Relaxed structures from a DFT study of these cases:
- an As vacancy with added 2 H near the interface of Al2O3 on cation-terminated In0.5Ga0.5As(001)
- an As vacancy near the interface of Al2O3 on cation-terminated In0.5Ga0.5As(001)

They can include metastable forms and reference structures, such as a clean host or a free molecule. Learned potentials proposed many of the starting structures, and made any amorphous part.

A periodic cell (Al58As47Ga28H4In28O98, charge +2, net moment 1 μB), relaxed in HSE06:
263
Lattice="11.849 0 0 0 11.7451 0 0.4268 0.5867 31.418" pbc="T T T"
In 6.503 5.654 0.021
In 0.509 0.102 0.08
Ga 9.083 3.147 0.083
O 7.889 10.597 0.146
Ga 2.677 3.318 0.244
In 11.424 6.612 0.28
In 6.15 0.05 0.485
Ga 2.924 9.151 0.826
Ga 8.98 9.273 0.859
As 4.407 4.73 1.523
As 7.662 1.811 1.659
As 10.27 4.706 1.656
As 1.706 1.67 1.833
As 1.554 7.465 1.821
As 7.54 7.461 1.754
As 10.576 10.773 1.881
As 4.436 10.603 2.003
In 0.062 3.216 3.114
In 5.948 3.26 3.079
Ga 9.045 0.366 3.212
Ga 3.115 6.076 3.176
Ga 8.902 6.065 3.241
In 6.012 8.952 3.289
In 0.104 9.11 3.314
Ga 3.031 0.333 3.392
As 1.704 4.631 4.629
As 7.658 10.532 4.613
As 4.493 1.786 4.715
As 10.337 1.831 4.709
As 7.541 4.619 4.695
As 4.352 7.572 4.727
As 10.322 7.566 4.671
As 1.703 10.535 4.795
In 6.07 0.233 6.119
In 11.908 0.302 6.148
Ga 3.062 3.208 6.14
In 0.119 6.124 6.107
Ga 8.979 9.068 6.118
Ga 8.947 3.216 6.175
In 5.99 6.12 6.156
Ga 3.046 9.057 6.217
As 1.688 1.748 7.612
As 7.62 1.711 7.643
As 4.413 4.653 7.641
As 10.355 4.676 7.607
As 7.59 7.616 7.6
As 4.455 10.53 7.615
As 10.331 10.54 7.607
As 1.668 7.585 7.656
Ga 3.066 0.258 9.026
Ga 8.974 6.145 9.029
Ga 8.991 0.248 9.094
In 6.018 3.183 9.089
In 11.939 3.205 9.083
Ga 3.046 6.106 9.086
In 6.007 9.056 9.101
In 11.91 9.081 9.081
As 4.427 1.682 10.536
As 7.635 4.675 10.535
As 10.32 7.58 10.534
As 1.674 10.58 10.517
As 10.374 1.72 10.58
As 1.682 4.663 10.582
As 4.423 7.546 10.569
As 7.605 10.53 10.563
Ga 3.008 9.05 11.909
In 6.056 0.283 12.03
Ga 3.072 3.152 11.961
Ga 9.006 3.219 11.998
In 6.053 6.108 12.045
In 11.921 6.146 12.011
Ga 8.952 9.031 11.983
In 12.002 0.305 12.068
As 4.488 4.51 13.448
As 4.395 10.47 13.353
As 10.345 10.511 13.401
As 7.631 1.814 13.496
As 10.382 4.663 13.543
As 7.65 7.556 13.544
As 1.558 7.731 13.457
As 1.742 1.821 13.59
Ga 9.043 0.285 14.786
Ga 3.081 11.9 14.82
In 2.825 5.927 14.888
In 5.926 9.018 14.851
Ga 9.064 6.121 15.036
In 11.717 9.018 15.006
In 6.027 3.185 15.073
In 11.959 3.278 15.116
As 7.622 10.581 16.127
As 4.707 1.266 16.344
As 1.584 10.608 16.274
As 4.45 7.465 16.403
As 10.433 1.544 16.461
As 7.695 4.59 16.554
As 10.449 7.388 16.695
H 0.854 7.643 17.468
Ga 3.009 9.07 17.482
Ga 8.85 9.053 17.52
In 6.451 6.515 17.788
Ga 8.948 2.841 17.916
Ga 11.694 4.689 17.864
In 0.405 0.403 18.057
O 1.536 7.837 18.134
In 6.559 11.942 18.069
Ga 3.469 1.917 18.216
O 7.405 8.221 18.443
O 1.648 2.064 18.619
H 9.981 3.821 18.74
O 7.975 1.571 18.936
O 4.404 3.289 19.04
O 3.315 9.921 18.993
O 8.775 10.249 19.075
H 2.503 5.452 19.335
O 3.342 5.896 19.572
O 4.058 0.843 19.668
O 0.847 4.62 19.655
Al 0.868 8.279 19.694
O 5.957 10.573 19.699
O 6.026 5.908 19.782
O 11.3 9.253 19.805
Al 7.3 9.39 19.794
Al 4.706 4.758 19.853
O 11.687 11.714 19.993
Al 1.242 2.912 20.12
Al 10.173 10.691 20.143
Al 4.157 10.867 20.123
O 11.817 7.042 20.613
Al 8.055 1.498 20.773
Al 4.461 2.27 20.755
O 11.52 2.535 20.8
O 2.247 8.303 20.811
O 6.331 2.217 20.93
O 9.621 0.548 21.115
Al 3.114 6.85 21.096
O 2.663 2.972 21.152
Al 0.459 5.501 21.176
O 7.172 8.282 21.212
Al 6.242 6.749 21.369
Al 10.884 8.417 21.439
O 8.616 3.135 21.486
O 4.824 4.036 21.458
O 9.5 9.64 21.451
Al 11.468 0.862 21.649
O 3.259 10.616 21.749
O 2.114 5.638 21.924
O 7.415 11.947 21.95
Al 10.337 3.289 21.95
Al 6.805 3.693 21.966
O 4.592 6.935 21.95
O 4.392 1.14 22.23
O 10.956 4.942 22.163
Al 2.161 9.285 22.34
O 1.308 0.95 22.374
O 6.976 5.469 22.352
Al 3.07 4.117 22.506
O 9.829 7.433 22.483
O 0.339 9.111 22.471
Al 8.43 8.619 22.551
Al 6.067 1.06 22.692
Al 9.031 11.504 22.826
Al 2.906 12.057 22.847
O 10.906 11.456 23.01
O 11.072 2.33 23.233
O 6.591 2.69 23.392
Al 10.283 6.055 23.471
O 2.857 8.088 23.514
O 1.623 3.78 23.632
O 4.166 4.798 23.733
O 8.566 10 23.719
Al 1.102 2.068 23.803
Al 11.856 10.262 23.811
Al 3.808 6.592 23.909
O 7.594 7.726 23.861
O 8.909 1.196 23.951
O 1.854 10.367 23.973
Al 7.284 6.025 24.063
O 8.967 5.202 24.229
O 6.26 0.459 24.423
O 2.834 1.296 24.36
O 11.755 6.38 24.408
Al 7.412 1.776 24.642
O 5.312 6.869 24.735
Al 1.178 5.143 24.754
Al 10.355 1.714 24.931
Al 2.423 8.986 25.003
Al 8.195 8.967 25.141
O 12.13 1.467 25.232
O 6.824 4.801 25.239
O 2.619 6.006 25.245
O 11.059 9.591 25.216
Al 5.079 4.619 25.256
O 6.393 9.574 25.428
O 9.498 7.596 25.553
Al 8.579 4.174 25.721
Al 11.417 7.804 25.695
O 10.291 3.404 25.775
Al 3.722 1.465 25.906
Al 5.43 8.196 25.926
Al 6.131 11.244 25.915
O 4.66 3.02 25.971
O 7.894 2.555 26.076
O 1.272 8.346 26.138
O 3.741 8.79 26.12
O 9.78 0.536 26.292
O 1.066 4.338 26.323
O 4.616 11.827 26.559
O 8.636 9.736 26.708
Al 10.322 10.541 26.704
Al 0.767 1.078 26.851
O 4.547 5.366 26.874
Al 2.644 5.134 27.039
O 11.174 6.602 27.042
O 2.422 1.508 27.133
Al 11.449 3.7 27.113
Al 9.406 6.688 27.065
O 6.636 7.481 27.065
O 12.121 11.203 27.051
O 6.987 12.099 27.241
O 8.751 5.082 27.253
Al 8.502 1.323 27.41
Al 2.626 8.141 27.531
Al 4.874 3.684 27.746
O 11.574 2.097 27.871
O 1.948 6.506 27.96
Al 7.675 8.867 28.046
Al 5.639 6.351 28.096
O 3.128 3.84 28.21
O 10.86 9.476 28.203
O 4.219 7.609 28.291
O 6.282 4.643 28.446
Al 12.142 6.245 28.448
O 6.096 9.716 28.42
Al 5.45 12.152 28.389
O 4.933 2.125 28.488
O 8.788 2.717 28.538
O 8.898 7.496 28.477
O 2.004 9.557 28.632
Al 0.405 10.433 28.603
Al 8.021 4.26 28.725
O 11.788 4.531 28.694
Al 3.103 1.977 28.777
O 9.276 12.105 28.857
O 3.745 11.927 29.153
Al 10.641 1.404 29.256
Al 5.211 8.575 29.389
Al 10.028 8.506 29.465
O 8.48 9.544 29.512
O 6.165 7.112 29.732
O 11.478 7.223 29.679
Al 3.054 10.487 29.737
O 11.811 11.779 29.715
Al 8.108 11.194 29.806
O 1.73 2.15 29.916
O 6.543 12.042 29.855
Al 0.655 3.558 30.038
O 8.311 4.778 30.442
O 4.186 9.368 30.544
O 10.905 2.7 30.561
H 4.136 3.252 30.679
O 1.511 4.662 31.081
O 10.459 8.806 31.191
O 2.16 10.769 31.219

A periodic cell (Al58As47Ga28H4In28O98, charge +1), relaxed in HSE06:
263
Lattice="11.849 0 0 0 11.7451 0 0.4268 0.5867 31.418" pbc="T T T"
In 6.498 5.636 0.025
In 0.492 0.107 0.064
Ga 9.083 3.14 0.09
O 7.868 10.58 0.133
Ga 2.663 3.314 0.25
In 11.422 6.596 0.275
In 6.142 0.043 0.478
Ga 2.91 9.154 0.825
Ga 8.966 9.261 0.847
As 4.393 4.723 1.539
As 7.651 1.802 1.666
As 10.258 4.7 1.665
As 1.682 1.663 1.833
As 1.543 7.464 1.826
As 7.526 7.453 1.757
As 10.556 10.764 1.879
As 4.425 10.602 2.006
In 5.931 3.248 3.094
In 11.89 3.202 3.13
Ga 9.028 0.35 3.227
Ga 3.098 6.073 3.196
Ga 8.884 6.059 3.251
In 5.995 8.943 3.296
In 0.08 9.102 3.32
Ga 3.009 0.325 3.396
As 1.678 4.619 4.644
As 7.634 10.521 4.633
As 4.466 1.773 4.728
As 10.315 1.818 4.73
As 7.521 4.613 4.707
As 4.339 7.572 4.75
As 10.301 7.557 4.685
As 1.681 10.528 4.803
In 6.035 0.217 6.143
In 0.085 6.106 6.13
Ga 8.953 9.052 6.143
In 11.889 0.286 6.177
Ga 3.031 3.19 6.162
Ga 8.919 3.206 6.198
In 5.974 6.111 6.184
Ga 3.022 9.057 6.242
As 10.317 4.666 7.639
As 7.574 7.602 7.64
As 10.307 10.521 7.628
As 1.664 1.727 7.652
As 7.58 1.703 7.66
As 4.379 4.642 7.651
As 1.642 7.57 7.663
As 4.42 10.533 7.658
Ga 3.032 0.247 9.111
Ga 8.957 0.236 9.107
In 5.97 3.171 9.113
In 11.901 3.188 9.113
Ga 3.013 6.093 9.106
Ga 8.945 6.129 9.099
In 5.97 9.038 9.133
In 11.883 9.049 9.105
As 4.371 1.732 10.612
As 10.325 1.704 10.591
As 1.644 4.661 10.6
As 7.556 4.665 10.577
As 4.386 7.518 10.596
As 10.338 7.544 10.597
As 1.644 10.51 10.569
As 7.573 10.52 10.574
In 6.017 0.284 12.035
Ga 8.949 3.208 12.01
Ga 2.966 8.966 11.995
Ga 8.925 9.01 11.988
In 11.964 0.275 12.063
Ga 2.984 3.198 12.071
In 5.962 6.073 12.125
In 11.926 6.091 12.122
As 4.356 10.466 13.344
As 10.304 10.496 13.397
As 7.578 1.805 13.512
As 7.623 7.538 13.53
As 1.63 1.802 13.6
As 10.331 4.59 13.557
As 1.627 7.582 13.649
As 4.318 4.62 13.652
In 5.978 9.097 14.811
Ga 3.023 11.904 14.791
Ga 8.999 12.008 14.808
Ga 9.045 6.103 15.033
In 11.665 8.976 14.991
In 5.98 3.205 15.092
Ga 3.079 6.18 15.144
In 11.789 3.127 15.178
As 1.514 10.614 16.237
As 7.604 10.579 16.161
As 4.68 1.234 16.305
H 0.7 4.099 16.437
As 4.574 7.628 16.438
As 10.299 1.456 16.521
As 7.694 4.556 16.543
As 10.433 7.376 16.678
Ga 2.994 9.157 17.443
H 0.714 7.774 17.492
Ga 8.853 9.033 17.508
In 2.031 5.38 17.79
In 6.503 6.464 17.809
In 0.369 0.409 18.047
Ga 8.921 2.822 18.009
O 1.484 7.8 18.105
In 6.493 11.92 18.083
Ga 3.486 1.874 18.199
O 7.418 8.191 18.439
O 1.675 2.006 18.602
O 7.897 1.498 18.947
O 4.392 3.281 19.007
H 9.716 3.688 19.02
O 3.195 9.983 18.986
O 8.774 10.215 19.083
O 3.459 5.961 19.448
O 4.125 0.821 19.646
O 0.955 4.614 19.592
Al 0.907 8.297 19.713
O 5.915 10.493 19.684
Al 4.699 4.773 19.808
O 6.125 5.828 19.791
O 11.319 9.242 19.792
Al 7.296 9.355 19.783
O 11.689 11.694 19.99
Al 1.258 2.929 20.056
Al 10.177 10.671 20.137
Al 4.138 10.845 20.121
O 11.864 7.048 20.614
Al 4.454 2.266 20.744
Al 8.049 1.471 20.769
O 11.555 2.518 20.774
O 2.302 8.28 20.797
O 6.324 2.196 20.945
Al 3.176 6.794 20.961
O 9.623 0.531 21.108
O 2.669 2.925 21.135
Al 0.527 5.479 21.078
O 7.193 8.254 21.207
O 4.822 4.033 21.421
Al 6.261 6.716 21.355
Al 10.908 8.397 21.429
O 8.619 3.106 21.49
O 9.53 9.622 21.458
Al 11.483 0.852 21.63
O 3.267 10.599 21.746
Al 10.359 3.279 21.893
Al 6.811 3.679 21.946
O 2.17 5.634 21.881
O 4.606 6.927 21.935
O 7.415 11.923 21.948
O 11.012 4.926 22.096
O 4.39 1.121 22.222
O 7.002 5.447 22.349
Al 2.193 9.248 22.33
O 1.311 0.92 22.38
Al 3.089 4.111 22.46
O 9.848 7.41 22.472
Al 8.448 8.598 22.543
O 0.368 9.104 22.456
Al 6.067 1.061 22.674
Al 9.039 11.49 22.816
Al 2.91 12.04 22.851
O 10.912 11.451 23.009
O 11.075 2.33 23.207
O 6.595 2.689 23.386
Al 10.343 6.011 23.407
O 2.882 8.094 23.527
O 1.638 3.776 23.605
O 4.184 4.788 23.699
O 8.569 9.983 23.711
Al 1.112 2.069 23.777
Al 3.823 6.582 23.825
Al 11.88 10.26 23.794
O 8.911 1.181 23.946
O 7.599 7.707 23.856
Al 7.369 5.994 24.03
O 1.873 10.365 23.975
O 9.025 5.18 24.202
O 6.262 0.457 24.414
O 2.846 1.3 24.354
O 11.774 6.367 24.392
Al 7.415 1.775 24.628
Al 1.205 5.131 24.728
O 5.283 6.835 24.748
Al 10.368 1.706 24.899
Al 2.439 8.983 25.005
Al 8.197 8.956 25.134
O 12.14 1.471 25.213
Al 5.094 4.697 25.237
O 6.86 4.817 25.229
O 2.644 5.985 25.227
O 11.074 9.582 25.199
O 6.39 9.565 25.424
O 9.499 7.597 25.557
Al 8.602 4.164 25.709
Al 11.426 7.791 25.672
O 10.301 3.388 25.764
Al 3.738 1.497 25.887
Al 5.426 8.178 25.912
Al 6.13 11.242 25.901
O 4.669 3.064 25.953
O 7.9 2.55 26.069
O 1.282 8.338 26.133
O 3.75 8.8 26.136
O 9.794 0.528 26.28
O 1.074 4.338 26.306
O 4.626 11.851 26.551
O 8.64 9.734 26.7
Al 10.333 10.532 26.684
Al 0.777 1.08 26.831
O 4.563 5.389 26.888
Al 2.655 5.141 27.013
O 11.183 6.6 27.031
O 12.133 11.204 27.039
O 2.431 1.522 27.117
Al 11.461 3.697 27.095
Al 9.418 6.683 27.058
O 6.632 7.487 27.071
O 8.775 5.07 27.245
O 6.993 12.092 27.233
Al 8.512 1.31 27.388
Al 2.633 8.145 27.532
Al 4.885 3.698 27.722
O 11.586 2.097 27.859
O 1.958 6.505 27.95
Al 7.681 8.863 28.038
Al 5.643 6.356 28.106
O 3.136 3.849 28.195
O 10.868 9.477 28.197
O 4.218 7.617 28.314
O 6.303 4.642 28.44
Al 12.153 6.243 28.434
O 6.114 9.717 28.442
Al 5.45 12.169 28.372
O 4.937 2.139 28.473
O 8.829 2.707 28.528
O 8.905 7.488 28.472
O 2.005 9.566 28.632
Al 0.406 10.444 28.595
Al 8.04 4.25 28.714
O 11.794 4.53 28.68
Al 3.107 1.994 28.758
O 9.268 12.096 28.846
O 3.748 11.939 29.144
Al 10.615 1.426 29.231
Al 5.217 8.579 29.4
Al 10.036 8.502 29.455
O 8.493 9.539 29.504
O 6.165 7.109 29.745
O 11.488 7.218 29.672
Al 3.058 10.499 29.732
O 11.798 11.793 29.703
Al 8.095 11.186 29.788
O 6.54 12.057 29.846
O 1.738 2.159 29.908
Al 0.654 3.56 30.025
O 8.314 4.762 30.439
O 4.187 9.38 30.549
O 10.904 2.704 30.556
H 4.132 3.258 30.69
O 1.5 4.663 31.08
O 10.453 8.789 31.19
O 2.155 10.779 31.212

A periodic cell (Al58As47Ga28H4In28O98, charge +1), relaxed in HSE06:
263
Lattice="11.849 0 0 0 11.7451 0 0.4268 0.5867 31.418" pbc="T T T"
In 6.498 5.649 0.019
In 0.503 0.106 0.071
Ga 9.078 3.143 0.078
O 7.877 10.587 0.134
Ga 2.665 3.319 0.244
In 11.422 6.607 0.271
In 6.15 0.049 0.48
Ga 2.921 9.157 0.827
Ga 8.975 9.269 0.849
As 4.403 4.731 1.535
As 7.661 1.809 1.666
As 10.266 4.704 1.658
As 1.697 1.67 1.836
As 1.552 7.468 1.826
As 7.537 7.461 1.759
As 10.569 10.77 1.881
As 4.436 10.607 2.008
In 0.06 3.219 3.128
In 5.949 3.264 3.092
Ga 9.047 0.364 3.227
Ga 3.117 6.085 3.194
Ga 8.903 6.069 3.249
In 6.015 8.958 3.3
In 0.102 9.114 3.322
Ga 3.031 0.338 3.4
As 1.704 4.634 4.646
As 7.658 10.536 4.636
As 4.492 1.788 4.729
As 10.338 1.831 4.73
As 7.544 4.624 4.709
As 10.324 7.569 4.686
As 4.36 7.583 4.751
As 1.704 10.541 4.806
In 6.07 0.241 6.147
In 0.12 6.129 6.131
Ga 8.985 9.07 6.145
In 11.916 0.305 6.178
Ga 3.062 3.21 6.163
Ga 8.948 3.223 6.2
In 6.005 6.131 6.185
Ga 3.052 9.074 6.245
As 1.696 1.749 7.648
As 10.36 4.68 7.636
As 7.611 7.619 7.64
As 10.339 10.542 7.636
As 7.617 1.722 7.672
As 4.417 4.66 7.656
As 1.672 7.596 7.674
As 4.456 10.552 7.657
Ga 3.071 0.276 9.102
Ga 8.998 0.258 9.124
In 6.015 3.199 9.126
In 11.936 3.201 9.119
Ga 3.053 6.117 9.107
Ga 9.001 6.153 9.089
In 6.017 9.067 9.131
In 11.923 9.088 9.122
As 4.411 1.747 10.612
As 10.378 1.718 10.619
As 1.682 4.675 10.6
As 7.642 4.678 10.572
As 4.43 7.549 10.587
As 10.376 7.573 10.602
As 7.617 10.54 10.588
As 1.679 10.574 10.578
In 6.062 0.312 12.043
Ga 9.019 3.229 12.045
Ga 3.013 9.022 11.966
Ga 8.981 9.044 12.011
In 0.164 0.315 12.13
Ga 3.025 3.211 12.066
In 6.055 6.113 12.076
In 11.975 6.122 12.112
As 4.389 10.505 13.346
As 10.383 10.486 13.448
As 7.633 1.819 13.527
As 7.66 7.574 13.536
As 4.441 4.617 13.564
As 10.39 4.651 13.602
As 1.667 7.655 13.595
As 1.691 1.863 13.685
Ga 9.074 0.288 14.818
In 6.027 9.154 14.814
Ga 3.048 11.888 14.842
Ga 3.278 6.309 14.886
In 6.016 3.201 15.109
Ga 9.063 6.151 15.069
In 11.717 8.949 15.093
In 11.83 3.209 15.269
As 7.678 10.599 16.171
As 4.705 1.235 16.321
H 2.593 5.509 16.313
As 1.571 10.565 16.294
As 4.621 7.652 16.395
As 7.722 4.551 16.55
As 10.351 1.499 16.568
H 0.634 4.308 16.705
As 10.469 7.328 16.733
Ga 2.905 8.952 17.521
Ga 8.872 8.995 17.521
In 6.494 6.448 17.787
In 1.654 5.576 17.949
Ga 8.919 2.832 18.047
In 0.393 0.357 18.066
O 1.551 7.67 18.123
In 6.508 11.902 18.086
Ga 3.469 1.843 18.204
O 7.41 8.175 18.431
O 1.654 2.003 18.598
O 7.897 1.497 18.958
O 4.396 3.228 19.007
O 3.261 9.9 18.974
H 9.699 3.708 19.06
O 8.768 10.2 19.078
O 3.346 5.873 19.409
O 0.843 4.586 19.633
Al 0.864 8.226 19.624
O 4.078 0.785 19.655
O 5.93 10.498 19.689
Al 4.639 4.741 19.78
O 6.043 5.828 19.758
O 11.31 9.224 19.782
Al 7.292 9.337 19.779
O 11.672 11.68 20.003
Al 1.218 2.896 20.065
Al 10.166 10.649 20.138
Al 4.132 10.806 20.114
O 11.811 7.007 20.586
Al 4.428 2.237 20.739
Al 8.024 1.455 20.781
O 11.519 2.498 20.79
O 2.229 8.247 20.786
Al 3.114 6.768 20.917
O 6.295 2.174 20.95
O 9.599 0.511 21.116
O 2.636 2.915 21.121
Al 0.467 5.465 21.134
O 7.166 8.23 21.2
Al 6.213 6.699 21.329
O 4.785 4.017 21.406
Al 10.899 8.376 21.416
O 9.509 9.591 21.442
O 8.585 3.091 21.502
Al 11.457 0.833 21.643
O 3.246 10.569 21.738
Al 10.323 3.259 21.913
Al 6.771 3.666 21.946
O 2.128 5.614 21.879
O 4.55 6.9 21.889
O 7.391 11.915 21.963
O 10.964 4.906 22.137
O 4.357 1.104 22.228
O 6.954 5.44 22.338
Al 2.16 9.217 22.303
O 1.289 0.905 22.382
Al 3.063 4.093 22.448
O 9.832 7.395 22.471
Al 8.431 8.578 22.534
O 0.338 9.078 22.468
Al 6.035 1.047 22.68
Al 9.016 11.482 22.823
Al 2.881 12.002 22.854
O 10.889 11.433 23.014
O 11.051 2.31 23.218
O 6.559 2.68 23.389
Al 10.295 6.01 23.437
O 2.861 8.079 23.515
O 1.618 3.757 23.602
O 4.16 4.77 23.687
O 8.558 9.969 23.701
Al 1.096 2.049 23.782
Al 3.799 6.566 23.803
Al 11.86 10.241 23.793
O 7.587 7.699 23.857
O 8.889 1.172 23.954
Al 7.298 5.993 24.03
O 1.855 10.355 23.966
O 8.97 5.178 24.211
O 2.821 1.272 24.359
O 11.751 6.353 24.396
O 6.236 12.195 24.422
Al 7.39 1.768 24.628
Al 1.183 5.116 24.723
O 5.279 6.832 24.701
Al 10.345 1.701 24.908
Al 2.427 8.97 24.99
Al 8.188 8.947 25.125
O 12.12 1.471 25.223
Al 5.058 4.657 25.227
O 6.816 4.8 25.229
O 2.626 5.971 25.214
O 11.059 9.575 25.206
O 6.381 9.559 25.415
O 9.491 7.587 25.548
Al 8.566 4.161 25.71
Al 11.415 7.784 25.672
O 10.275 3.387 25.77
Al 3.717 1.47 25.889
Al 5.419 8.166 25.88
Al 6.119 11.231 25.908
O 4.639 3.04 25.955
O 7.876 2.543 26.067
O 1.271 8.331 26.127
O 3.741 8.775 26.121
O 9.777 0.525 26.287
O 1.056 4.327 26.303
O 4.612 11.834 26.561
O 8.627 9.725 26.694
Al 10.319 10.527 26.684
Al 0.762 1.073 26.835
O 4.54 5.378 26.871
Al 2.635 5.13 27.006
O 11.166 6.594 27.033
O 12.119 11.198 27.041
O 2.416 1.506 27.123
Al 11.443 3.689 27.095
Al 9.4 6.679 27.053
O 6.609 7.478 27.055
O 8.741 5.073 27.243
O 6.983 12.084 27.239
Al 8.496 1.314 27.395
Al 2.623 8.134 27.524
Al 4.864 3.69 27.722
O 11.573 2.091 27.865
O 1.942 6.497 27.942
Al 7.664 8.86 28.033
Al 5.62 6.352 28.094
O 3.117 3.84 28.194
O 10.855 9.473 28.196
O 4.199 7.605 28.318
O 6.272 4.644 28.442
Al 12.138 6.237 28.433
O 6.096 9.714 28.431
Al 5.441 12.159 28.377
O 4.925 2.132 28.476
O 8.78 2.711 28.529
O 8.889 7.488 28.466
O 1.998 9.556 28.63
Al 0.399 10.432 28.592
Al 8.01 4.255 28.714
O 11.782 4.524 28.68
Al 3.096 1.983 28.759
O 9.265 12.102 28.854
O 3.738 11.932 29.15
Al 10.631 1.401 29.243
Al 5.205 8.574 29.393
Al 10.021 8.5 29.452
O 8.477 9.538 29.5
O 6.162 7.11 29.733
O 11.474 7.213 29.671
Al 3.049 10.49 29.733
O 11.805 11.777 29.709
Al 8.092 11.186 29.79
O 1.73 2.152 29.913
O 6.533 12.048 29.851
Al 0.649 3.557 30.024
O 8.304 4.77 30.437
O 4.184 9.376 30.548
O 10.899 2.698 30.554
H 4.133 3.268 30.681
O 1.498 4.66 31.076
O 10.451 8.797 31.183
O 2.158 10.774 31.219
